Computed values

hybrid DFT (HSE06) predicts that CuScSe2 [P4/mmm] has a calculated E_g of 0.0 eV. r²SCAN+SOC predicts that YPtP [P-6m2] has a density of states within about 0.2 eV of the Fermi energy of 0.362 states/eV per atom and an avg. Fermi velocity v_F of 5.567 10⁵ m/s. PET-MAD-S 1.6 (machine-learned potential) gives SrMgPtGe2 [#119] (+1.5% (001) biaxial strain) (remark: without LO-TO splitting) a top zone-centre optical mode of 282 1/cm. DFT (r2SCAN) gives K4ZnBiSb [#160] (remark: doubtful) an orientationally averaged effective hole mass (harmonic average) of 1.585 m0. DFT (PBEsol) predicts that K4H2SeSI2 [#6] has a formation energy of -1.1 eV/atom. r²SCAN+D3(BJ)-ATM+SOC gives Hf2ZrS6 [#8] (+2% uniaxial strain parallel to [100]) a cell volume per atom of 22 Å^3/atom. MACE-MPA-0 (machine-learned potential) gives Ti4O5 [#87] (remark: without LO-TO splitting) a top zone-centre optical mode of 448 1/cm. WC gives VMnIrNi [Pmmm] (+2% uniaxial strain along [100], other dimensions held) (remark: doubtful) a density of states within about 0.2 eV of the Fermi energy of 0.976 states/eV per atom, an avg. Fermi velocity v_F of 2.841 10⁵ m/s, a spin polarization near the Fermi level of -4.64 % and a largest local spin magnetic moment μ_spin of 2.571 Bohr magnetons. PET-OMat-S (machine-learned potential) gives Li2NaInCl6 [#146] (-2.4% (10-10) biaxial strain, out-of-plane dimension fixed) a softest optical mode frequency at q = 0 (negative if unstable) of 84.87 1/cm. DFT (PBEsol) predicts that LiBeSb [#186] has a formation energy of -0.3 eV/atom. optB88-vdW predicts that Na3Li3TePo2 [Imm2] has a cell volume per atom of 30 Å^3/atom. EAM (force field) gives Mg3AuAg2 [P4/mmm] an elastic constant C11 of 71.29 GPa, an elastic constant C12 of 87.41 GPa, an elastic constant C13 of 76.94 GPa, an elastic constant C33 of 86.65 GPa and an elastic constant C44 of 47.93 GPa. DFT (r2SCAN) gives Al6As5Sb [#21] (under 1 GPa) a cell volume per atom of 24 Å^3/atom. HISS+SOC predicts that MgLa2 [#15] has a density of states within about 0.2 eV of the Fermi energy of 0.865 states/eV per atom. DFT (r2SCAN) predicts that Mg2PbGePAs3 [#1] (remark: without LO-TO splitting) has a top zone-centre optical mode of 356 1/cm. SOGGA predicts that CdHg3Te2Se2 [#5] has a calculated E_g of 0.0 eV.